{"formula": "a-InZnO (In:Zn = 1:1)", "case": "Zn atom (neighbours O at 1.94, 2.03 and 2.03 Å; H at 1.68 Å; nearest metal In at 2.94 Å; 1.68 Å from the defect) at an O vacancy holding one H (charge 0; as H on metal; the missing O was bonded to 2 In and 1 Zn; nearest metals Zn at 1.9 Å, In at 2.1 Å, In at 2.9 Å, In at 3.2 Å and In at 3.4 Å)", "xc": "r2SCAN meta-GGA", "remark": "a learned potential made the glass; it may ionize in a larger cell; this form is never the stable one in HSE06", "net s spin on the atom (in its PAW sphere) [electrons]": 0.004, "net p spin on the atom (in its PAW sphere) [electrons]": 0.006, "net d spin on the atom (in its PAW sphere) [electrons]": 0.003}
{"formula": "adsorbate-free Mo (110) facet", "case": "O atom (bonded to H and P; one of 2 alike) of intact adsorbed BuPO3H2, adsorbed at a surface density of 0.65 × 10¹⁴ per cm²", "xc": "r²SCAN+rVV10", "bond length O-H [Å]": 1.00, "bond length O-P [Å]": 1.56, "height above the adsorbate-free surface's top heavy atom [Å]": 3.3}
{"formula": "carbon out-diffusion at the Si-terminated MnP-type RhSi(011) surface", "case": "in the b < a < c setting, C surface density 1.3 atoms/nm², from the most stable site in the top 2.15 Å to the most stable adsorbed site", "xc": "r²SCAN+rVV10 on rescaled rev-vdW-DF2 geometries", "remark": "not checked against measurements; a lower route may have been missed", "overall barrier (without zero-point energy) [eV]": 0.62}
{"formula": "Ga vacancy near the interface between Al2O3 and Ga-terminated GaAs(001)", "case": "0.1 Å from interface 1 toward the GaAs bulk, top cation-terminated (001) GaAs/Al2O3 boundary, bonds to 2 As + 3 O", "xc": "HISS", "remark": "one site in one model; a metastable level in HSE06; includes a wider rearrangement of the stack; the defect moves or rebonds away from this site; not converged with the cell's size; the same calculation in HSE06 missed its lab check", "transition level above valence band of GaAs (+1/0) [eV]": 0.39}
{"formula": "bilayer of GaSe-type GaInS2 (S-Ga-In-S from the bottom) in AbbA CbbC stacking", "case": "atomic planes listed from the bottom, A/B/C for anions and a/b/c for cations", "xc": "HSE06 on r²SCAN+rVV10 geometries", "remark": "not checked against measurements", "valence band maximum relative to the vacuum above (at 0.21 of the way from Γ to K) [eV]": -6.976, "share of the valence band maximum on layer 1 from the bottom [%]": 23, "share of the valence band maximum on layer 2 from the bottom [%]": 77, "conduction band minimum relative to the vacuum above (at Γ) [eV]": -4.662, "share of the conduction band minimum on layer 1 from the bottom [%]": 86, "share of the conduction band minimum on layer 2 from the bottom [%]": 14}
{"formula": "4H-SiC", "sg": "P6_3mc, no. 186", "case": "O-on-C substitution paired with a C vacancy, hexagonal and quasi-cubic C sites, net spin 0 μB at charge 0 and 1 μB at charge -1, metastable configuration at charge 0", "xc": "HSE06 hybrid DFT", "mass-weighted displacement ΔQ between the charge states (0/-1) [amu^½ Å]": 1.03, "largest displacement of an atom between the charge states (0/-1) [Å]": 0.08}
{"formula": "cluster-model (Si10, H-capped, (100)-like) edge Si(OH)2-Si bond under oxidation by H2O2 with HF in aqueous solution", "case": "3 additional explicit water molecules, 1 M preassociated etchant, stepwise oxidation", "xc": "ωB97M-V/SMD//B3LYP-D4", "remark": "this method missed its lab check; the change with temperature is unreliable", "Gibbs energy barrier at 80 °C (largest rise from the reactants or any minimum reached first) [kJ/mol]": 97.2, "log10 of the Eyring rate per bond in s⁻¹ (80 °C, 1 mol/L of preassociated etchant)": -1.5}
{"formula": "TiN", "sg": "Fm-3m", "case": "Bi on Ti's site", "xc": "optB86b-vdW on r²SCAN geometries", "remark": "not checked against measurements", "solution energy (against bulk Bi and bulk Ti) [eV]": 9.52}
{"formula": "transition state for the gas-phase protolysis reaction MoF6 + PH3 → Mo(PH2)F5 + HF", "case": "singlet PES", "xc": "ωB97X-D3(BJ)", "H-F distance (forming bond) [Å]": 1.23, "H-F Mayer bond order (forming bond)": 0.35}
{"formula": "a shorted capacitor of polar (Pca21) Hf0.5Zr0.5O2 (001) between RuAl(110) electrodes", "case": "8 cation planes thick, ordered alloy, CsCl-type RuAl strained to fit the film, abrupt single-domain model, polarization counted from cubic fluorite, with 1/2 N added for each outermost cation at its top interface", "xc": "spin-polarized r²SCAN+rVV10 on geometries relaxed without spin", "remark": "not checked against measurements", "energy difference between the polarities (polarized up minus down) [J/m²]": -0.25}
{"formula": "a Si dangling bond (backed by two Si and one O) with As in place of the Si near the interface of HfO2/SiO2 on Si(001)", "case": "0.5 Å into the Si from interface 4, the lower (001) face of Si against SiO2", "xc": "HISS", "remark": "one site in one model; shallow levels aren't counted", "stable charge across the gap of Si [e]": 0.00}
{"formula": "ZrHfO4", "sg": "Pc, no. 7", "case": "Y-on-Zr substitution paired with an Y-on-Zr substitution, polar orthorhombic phase, Hf and Zr in alternate (001) planes, charge -1, spin 1/2, about C1 symmetry, nucleus: Hf with 7 O at 2.09 to 2.25 Å, 2.1 Å from the atom with the most spin", "xc": "PBEsol on HSE06 geometries", "remark": "this charge is never the stable one", "net spin on the atom (in its Voronoi cell) [electrons]": -0.009}
{"formula": "Cu diffusion along the Σ7 (21-30)[0001] symmetric tilt grain boundary in hcp Ru", "xc": "GGA-PBEsol", "remark": "the same calculation in r2SCAN missed its lab check", "migration barrier of the pair of substitutional Cu and a vacancy on Ru sites (along [4-510]) [eV]": 2.74, "migration barrier of the Cu interstitial or interstitialcy (along [0001]) [eV]": 1.46}
{"formula": "α-cristobalite SiO2(101) with 4.9 single silanols per nm²", "case": "Cl atom (bonded to Sn; accepting an H bond from O; one of 2 alike) of intact adsorbed SnCl2, coverage 0.61 per nm²", "xc": "r²SCAN on r²SCAN+rVV10 geometries", "Bader charge of Cl (ground state) [e]": -0.64, "Bader charge of Cl (with the core hole, counting its charge) [e]": 0.07, "adsorbate's gain of Bader electrons with the core hole (which overstates the charge transfer)": 0.09}
{"formula": "the reaction Ti(N(CH3)2)Cl2* → Ti(N(CH3)2)Cl* + Cl* on Si/Ti-terminated C54-TiSi2(131) (axes a < b < c)", "xc": "RPBE//rev-vdW-DF2", "remark": "this method puts whole depositions too far uphill", "reaction energy (each species adsorbed separately) [eV]": -0.09}
{"formula": "[Cu(C6H5N3)2(H2O)2]+ (solvent: water)", "case": "tetrahedral, singlet, ligand bound by 2 ring N, protonated at ring N ×2; ligand, in any protonation state: benzotriazole", "xc": "B3LYP-D4/C-PCM with 12 explicit outer waters", "mean bond length from Cu to the ligand's ring N [Å]": 1.995, "mean bond length from Cu to water [Å]": 2.231, "number of hydrogen bonds donated to the outer waters": 5, "number of hydrogen bonds accepted from the outer waters": 3}
{"formula": "Al(EtCp)Cl2 adsorbed on Al-terminated NiAl(100)", "xc": "rev-vdW-DF2", "remark": "an adsorbate's ring lies on the surface, and has nearly left its metal", "zero-point energy change on adsorption [eV]": -0.08, "net Bader charge on the adsorbate [e]": -2.74, "work function change on adsorption (one adsorbate per 1.49 nm²) [eV]": -0.02, "highest harmonic wavenumber of the adsorbate [cm-1]": 3072}
{"formula": "bulk BP (F-43m) in which Sn substitutes for 3.12% of the B (N_Sn = 1.3×10²¹ cm⁻³)", "case": "neutral dopants in a periodic supercell, undoped r2SCAN lattice parameters, without SOC", "xc": "TASK on r²SCAN geometries", "remark": "not checked against measurements", "band velocity relative to the undoped band's (corrected for the array's band folding, at the Fermi surface)": 1, "spectral weight kept by the unfolded band (at the Fermi surface) [%]": 77, "share of the band on Sn (at the Fermi surface) [%]": 6.4, "share of the band on the replaced atom before doping (at the Fermi surface) [%]": 1.2}
{"formula": "Co(acac)3 adsorbed on Si-terminated CoSi2(111) precovered with 4.0 I per nm²", "case": "1.49 nm² cell, acac: acetylacetonate", "xc": "rev-vdW-DF2", "remark": "this method missed its lab check on clean surfaces", "adsorption energy (negative if bound) [eV]": -1.01}
{"formula": "gaseous MoCp(CO)2", "case": "name: dicarbonyl(cyclopentadienyl)molybdenum", "xc": "r²SCAN-D4//ωB97X-D3(BJ)", "adiabatic electron affinity [eV]": 1.64}
{"formula": "a-GaZnO (Ga:Zn = 1:1)", "case": "O atom (bonded to 1 Ga and 2 Zn; 3.28 Å from the defect) at an O vacancy holding one H (charge +1; as H on metal; the missing O was bonded to 1 Ga and 3 Zn; nearest metals Zn at 1.9 Å, Zn at 1.9 Å, Ga at 2.0 Å, Zn at 2.4 Å and Zn at 3.7 Å)", "xc": "r2SCAN meta-GGA", "remark": "not checked against measurements; a learned potential made the glass; without the cell's charged background, about 0.2 eV higher per unit of positive charge; with the core hole its sign may differ", "initial-state O 1s binding-energy shift (relative to its element's mean in the defect-free film) [eV]": -0.53, "initial-state O 1s binding-energy shift (relative to the same atom without the defect) [eV]": 0.17}
{"formula": "InP", "sg": "F-43m, no. 216", "case": "periodically ordered alloy containing 1 Al_In per 8 In lattice sites, neutral In7AlP8 supercell, space group F-43m, (111)[11-2] shear, all other stress components relaxed", "xc": "r2SCAN meta-GGA", "distance between the In-P neighbours that the load stretches most (at 17.5% shear strain) [Å]": 2.608, "distance between the In-P neighbours that the load stretches most (at 21% shear strain) [Å]": 2.619, "distance between the In-P neighbours that the load stretches most (at 24.5% shear strain) [Å]": 2.633, "distance between the In-P neighbours that the load stretches most (at 28% shear strain) [Å]": 2.647, "distance between the In-P neighbours that the load stretches most (at 31.5% shear strain) [Å]": 2.663, "distance between the In-P neighbours that the load stretches most (at 35% shear strain) [Å]": 2.681}
{"formula": "Ge(111), with one H on each top Ge atom", "case": "etch step (*Ge)3GeF + HF(g) + NH3(g) → (*Ge)2GeF2 + *GeH + NH3(g) (HF breaking the Ge-Ge back bond, with NH3 as the proton's relay), 1.25 nm² cell", "xc": "RPBE//r²SCAN+rVV10", "remark": "not checked against measurements", "reaction energy (from the separated reactants to the separated products) [eV]": 0.73}
{"formula": "Nb2N", "sg": "P-31m, no. 162", "case": "solute Zr atoms, chemical-potential range limited by precipitation of the pure elements or by vacancies forming spontaneously, without other compounds as competing phases", "xc": "r2SCAN meta-GGA", "remark": "this method missed its lab check", "equilibrium activation energy of diffusion by Nb vacancies, from its most stable site (Nb-rich) [eV]": 6.03, "equilibrium activation energy of diffusion by Nb vacancies, from its most stable site (N-rich) [eV]": 4.46}